Ru₂Co₄PtGeSi₄ [No. 107] was studied in DFT (r2SCAN) (remark: doubtful: it includes the strain energy of another functional's geometry), where its energy of mixing ΔE_mix (reference states: RuCo₂GeSi₂ and RuCo₂PtSi₂, both in space group P4mm) equals -30.95 meV/atom.